First-principles data

Compound & Space group & Method & Result & experiment \\
\hline
Ra$_2$NiN$_2$ & I4/mmm, #139 & r2SCAN shifted to the HSE06 gap & long-wavelength refractive index 2.60; high-frequency dielectric constant 6.76; index of refraction at 589 nm 3.33; double refraction at long wavelengths 0.317; birefringence (λ = 589 nm) 0.079; direct-transition absorption onset at α = 1 × 10⁴ cm⁻¹ 2.12 eV & - \\
Nd$_3$SbO$_7$ & Cmcm, #63 & r2SCAN shifted to the HSE06 gap & long-wavelength refractive index 1.96; high-frequency dielectric constant 3.86; index of refraction at 589 nm 2.00; double refraction at long wavelengths 0.008; birefringence (λ = 589 nm) 0.009; V$_d$ 40 & - \\
BaMo(AsO$_4$)$_2$ & P-3, #147 & r2SCAN+U shifted to the HSE06 gap & long-wavelength refractive index 1.92; high-frequency dielectric constant 3.69; index of refraction at 589 nm 1.99; double refraction at long wavelengths 0.011; birefringence (λ = 589 nm) 0.021; direct-transition absorption onset at α = 1 × 10⁴ cm⁻¹ 2.30 eV & - \\
magnesium orthotellurate (Mg$_3$TeO$_6$) & P2$_1$/c, #14 & r2SCAN shifted to the HSE06 gap & long-wavelength refractive index 1.79; high-frequency dielectric constant 3.20; index of refraction at 589 nm 1.81; double refraction at long wavelengths 0.023; birefringence (λ = 589 nm) 0.025; V$_d$ 51 & - \\
LiAlSi2O6 & P21/c & r2SCAN shifted to the HSE06 gap & long-wavelength refractive index 1.63; high-frequency dielectric constant 2.67; index of refraction at 589 nm 1.64; double refraction at long wavelengths 0.009; birefringence (λ = 589 nm) 0.010; V$_d$ 88 & LiAlSi2O6 (spodumene, C2/c): refractive index = 1.66 (at 589 nm, single representative index of anisotropic mineral), size of the birefringence = 0.015 (single crystal, natural gem mineral) \\
Tl2GeCl4 & I4/mmm & r2SCAN+rVV10 shifted to the HSE06 gap & long-wavelength refractive index 2.30; high-frequency dielectric constant 5.30; index of refraction at 589 nm 2.64; double refraction at long wavelengths 0.109; birefringence (λ = 589 nm) 0.436; direct-transition absorption onset at α = 1 × 10⁴ cm⁻¹ 1.95 eV & - \\
CeMo$_2$SbO$_9$ & C2/c, #15 & r2SCAN+U shifted to the HSE06 gap & long-wavelength refractive index 1.95; high-frequency dielectric constant 3.82; index of refraction at 589 nm 2.01; double refraction at long wavelengths 0.026; birefringence (λ = 589 nm) 0.032; V$_d$ 22 & - \\
Sr$_2$AlO$_3$Cl & P4/nmm, #129 & r2SCAN shifted to the HSE06 gap & long-wavelength refractive index 1.79; high-frequency dielectric constant 3.21; index of refraction at 589 nm 1.81; double refraction at long wavelengths 0.016; birefringence (λ = 589 nm) 0.018; V$_d$ 55 & - \\
Mg$_2$Al$_3$VS$_8$ & R-3m, #166 & r2SCAN shifted to the HSE06 gap & long-wavelength refractive index 2.26; high-frequency dielectric constant 5.11; index of refraction at 589 nm 2.36; double refraction at long wavelengths 0.079; birefringence (λ = 589 nm) 0.114; direct-transition absorption onset at α = 1 × 10⁴ cm⁻¹ 2.47 eV & - \\
BaMn2(P2O7)2 & P-1 & r2SCAN+U shifted to the HSE06 gap & long-wavelength refractive index 1.70; high-frequency dielectric constant 2.88; index of refraction at 589 nm 1.73; double refraction at long wavelengths 0.139; birefringence (λ = 589 nm) 0.169; V$_d$ 26 & - \\
alpha-PbF2 & Pnma & r2SCAN shifted to the HSE06 gap & long-wavelength refractive index 1.86; high-frequency dielectric constant 3.47; index of refraction at 589 nm 1.90; double refraction at long wavelengths 0.015; birefringence (λ = 589 nm) 0.017; V$_d$ 35 & refractive index = 1.847 (at 589 nm, cation coordination 9, mean if anisotropic); PbF2 (fluorite, Fm-3m): electronic permittivity = 2.9 (approximate value) \\
TbHICl & R3m & r2SCAN+rVV10 shifted to the HSE06 gap & long-wavelength refractive index 2.17; high-frequency dielectric constant 4.70; index of refraction at 589 nm 2.25; double refraction at long wavelengths 0.079; birefringence (λ = 589 nm) 0.096; V$_d$ 21 & - \\